First-principles data

formula, space group, case, method, remark, result
hydroxylated monoclinic HfO2(-111) slab carrying 2.3 bridging and 2.3 terminal OH groups per square nanometer, -, "band of the antisymmetric deformation of CH3 bonded to S (2 modes per cell) at the reacting site after the step OH* + MeSO3H → O3SMe* + H2O, 1.3 nm² supercell", GGA-PBEsol, such values missed their lab check in r2SCAN+rVV10; the product may have lower forms, intensity-weighted average harmonic wavenumber 1378 cm^-1
"bare tetragonal SrTiO3(001), SrO-ended", -, "ordered monolayer of the carboxylic acid C9H18O2 (R-COOH → RCOO* + H*, R = octyl, H* on a surface anion)", rev-vdW-DF2, "not checked against measurements; a small difference, which magnifies errors", differential reaction energy per molecule from 3.30 to 4.95 molecules/nm² (negative = favorable) -2.0 eV
"SnSSe-on-PtSe2 bilayer, AbC BcA stacked, with the SnSSe layer ordered S-Sn-Se upward", -, "atomic planes listed from the bottom, A/B/C for anions, layers strained to share one in-plane unit cell", optB86b-vdW, not checked against measurements; sensitive to the choice of valence shells, bilayer energy minus that of the AbC AbC stacking sequence 12.33 meV per unit cell; van der Waals gap (distance between facing atomic planes) 2.887 Å
beta-silicon nitride, #176, "Pd_Si center, charge +1, spin 1/2, about Cs symmetry, nucleus: Si with 4 N at 1.72 to 1.73 Å, 3.15 Å from the atom with the most spin, mean of 2 alike", PBEsol on HSE06 geometries, the isotropic part lacks core polarization, isotropic hyperfine interaction with the ²⁹Si nucleus -10.5 MHz; anisotropic ²⁹Si hyperfine constant b (A∥ = a + 2b) -1.13 MHz
cubic yttrium oxide, #206, "Hf_Y-H_i pair, S = 1/2 center of charge -1 and roughly C1 symmetry, on the Y site coordinated by 6 O at 2.28 Å on average", HSE06 hybrid DFT, -, total spin population on the H atoms 0.00 electrons; total spin population on the Hf atoms 0.00 electrons; total spin population on the O atoms 0.38 electrons; total spin population on the Y atoms 0.61 electrons
3C-gallium phosphide, -, "V_P-H_i pair, charge +1, spin 1/2, about Cs symmetry, nucleus: P with 4 Ga at 2.35 to 2.38 Å, 2.37 Å from the atom with the most spin, mean of 2 alike", HSE06 hybrid DFT, this charge is never the stable one; the isotropic part lacks core polarization, ³¹P isotropic hyperfine interaction a_iso 46.6 MHz; ³¹P anisotropic hyperfine coupling constant b (A∥ = a + 2b) 7.47 MHz
"Sr/Ge co-doped zinc-blende AlN (8.33% Sr and 8.33% Ge, as fractions of cation sites)", -, "fully relaxed, single Al40Sr4Ge4N48 SQS", r2SCAN+rVV10, not checked against measurements, a 4.463 Å
ordered Ga0.5Al0.5Sb, #115, "B_Al center, alloy with ordered site occupancies", r2SCAN+rVV10, -, "Q_Bader(B), q = 0 -0.32 e"
ordered Hf0.5Zr0.5O2, #2, "Ca_Zr center, atomically ordered alloy, each species in equilibrium with its pure elemental phase", HSE06 hybrid DFT, a hybrid suits this metal reservoir poorly; not checked against measurements, E_form (EF at midgap) 3.81 eV; ground-state defect charge for EF − EV = Eg/2 -2 e; E_form at the VBM (q = +2) 5.78 eV; E_form at the VBM (q = +1) 5.88 eV; E_form at the VBM (q = 0) 6.75 eV; E_form at the VBM (q = -2) 9.26 eV
carbon, #227, "As_C-N_C pair, charge +1, spin 1/2, about Cs symmetry, nucleus: C with 4 C at 1.48 to 1.55 Å, 1.48 Å from the atom with the most spin, mean of 2 alike", r2SCAN on HSE06 geometries, in a test radical the isotropic part was over 25% off the all-electron value, isotropic ¹³C hyperfine coupling constant -27.6 MHz; b(¹³C) (where A∥ = a + 2b) 1.10 MHz
InAlP2, P-4m2, interstitial Ta, HSE06 hybrid DFT, -, "closest tantalum–phosphorus distance, charge state +4 2.39 Å; closest tantalum–phosphorus distance, charge state +2 2.69 Å; closest tantalum–aluminum distance, charge state +1 2.66 Å; closest tantalum–aluminum distance, charge state 0 2.66 Å; closest tantalum–aluminum distance, charge state -1 2.62 Å"
H-covered 3C-SiC(001)(2×1), -, "reaction SiCl2(g) + H* → SiHCl2* (insertion in a surface bond) at a surface Si atom, surface cell area 1.52 nm²", HSE06-D3(BJ)//r2SCAN+rVV10, not checked against measurements, "adsorption energy prior to reaction, negative for binding -0.67 eV; reaction energy ΔE, separated reactants → product -1.91 eV"
ordered Ga0.875Al0.125As, #216, "Ge_Al center, alloy with ordered site occupancies", DD-RSH-CAM, this method missed its lab check, highest stable charge q 1 e; lowest stable charge state q 0.00 e
"Ir(111), with a quarter layer of O in fcc hollows (2×2)", -, "band of the C-H stretch of CH bonded to two C and Ru (the higher in wavenumber of 2 such; 7 modes per cell) at the reacting site after the step Ru(EtCp)2 → C14H17Ru* + H* (Ru(EtCp)2 dissociates at a C-H bond of an ethyl's CH3), 1.0 nm² supercell", rev-vdW-DF2, not checked against measurements; the product may have lower forms, IR intensity per cell from the dynamic dipole normal to the surface 11 km/mol
the reaction 1/4 [CuCl]4(g) + SiH(CH3)3(g) → Cu(s) + SiCl(CH3)3(g) + 1/2 H2(g), -, -, ωB97M(2) with measured sublimation enthalpies, the same calculation in ωB97M-V missed its lab check, enthalpy of reaction at 298 K -0.82 eV
self-supporting (101)-cut sheet of tetragonal anatase (I41/amd) TiO2 made up of 6 layers of cations, -, "2×1, no adsorbates, 1 Zn_Ti + 1 V_O / 39 Å², dopants in the outermost cation layer", one-shot HSE06 on r2SCAN+rVV10 orbitals and geometries, not checked against measurements; the k-mesh can miss a band edge, ionization energy (IE) on the side nearer the dopant atoms 8.08 eV; ionization energy I of the face farther from the dopants 8.25 eV
alpha-germanium telluride, -, "Zn_i center, best-case growth conditions for incorporation, μ_Zn = -0.98 eV with the elemental standard state as zero", r2SCAN+rVV10 with HSE06 band edges, a lower state may be missing; not checked against measurements, E_form (EF at midgap) 2.41 eV
α-quartz SiO2, P3221, "C on Si's site next to Zr on Si's site, charge +1, spin 1/2, about C1 symmetry, nucleus: O with 1 Si at 1.68 Å, with the most spin", HSE06 hybrid DFT, -, ¹⁷O A-tensor eigenvalue of smallest magnitude 90.0 MHz; oxygen-17 hyperfine interaction tensor eigenvalue with the middle absolute value 91.9 MHz; largest-magnitude principal value of the ¹⁷O hyperfine tensor -310 MHz; core-polarization contribution to the ¹⁷O isotropic hyperfine coupling constant 112 MHz
hydroxylated (001) face of anatase-phase TiO2 bearing 4.7 terminal OH groups per square nanometer, -, "Mo atom (bonded to 6 F, and to O of the surface) of intact adsorbed MoF6, surface concentration Γ = 0.78 nm⁻²", HSE06 ΔSCF on r2SCAN+rVV10 geometries, "not checked against measurements; the real surface's full reconstruction is left out; at best metastable, as a reacted form is lower; less sure, as electrons probably drifted into a level that the hole pulls down; less sure for a transition metal in a compound", "Mo 3d5/2 XPS peak shift in binding energy, referenced to Mo with 6 bonded F neighbours in MoF6 vapour -3.23 eV"
Ni3Si, Pm-3m, "interstitial I, I takes a site of Si and pushes that atom out, under 1 bar each of HI and H2, if no compound forms", r2SCAN meta-GGA, "not checked against measurements; the lowest interstitial has a host atom off its site, which may take a high barrier to reach; the whole cell distorts with the interstitial, so it may depend much on the cell's size; the small cell strains the interstitial, raising its energy", log10 of the iodine solubility (atoms per host atom) at 100 °C -112.5; log10 of the iodine solubility (atoms per host atom) at 400 °C -64.2; log10 of the iodine solubility (atoms per host atom) at 800 °C -41.7
trimolybdenum silicide, #223, "vacancy-mediated Bi diffusion, occupying the Mo lattice site, associated with a missing Mo atom", optB86b-vdW on r2SCAN geometries, the same calculation in r2SCAN missed its lab check; an upper bound, activation energy of diffusion at a fixed vacancy concentration 1.34 eV
diamond-cubic germanium, -, "Bi_Ge-V_Ge pair, lowest-energy configuration for each charge state", DD-r2SCAN, -, "minimum eigenvalue of the elastic dipole tensor P(q = -2), electron chemical potential at the VBM (positive for a defect that expands the host) -5.0 eV; middle principal elastic dipole moment at charge -2, Fermi level at VBM (sign convention: positive expands the crystal) -2.2 eV; largest elastic dipole eigenvalue at charge -2, Fermi energy at the valence-band maximum (positive if the lattice expands) 2.7 eV"
zirconium silicate, #141, "N_O-N_O pair, charge -1, spin 1/2, about C1 symmetry, nucleus: Zr with 2 N at 2.04 to 2.26 Å and 6 O at 2.17 to 2.38 Å, 2.26 Å from the atom with the most spin", r2SCAN on HSE06 geometries, this charge is never the stable one; the isotropic part is numerically unsure by about 3 MHz; the isotropic part lacks core polarization; in a test radical the isotropic part was over 25% off the all-electron value, ⁹¹Zr isotropic hyperfine coupling constant 9.45 MHz
cubic scandium oxide, #206, "N_O-Zr_Sc pair, lowest-energy configuration for each charge state", DD-r2SCAN, not checked against measurements, "relaxation volume in charge state +1 with the Fermi level at the valence band maximum 4.2 Å3; relaxation volume for q = +1, EF at the CBM 5.6 Å3"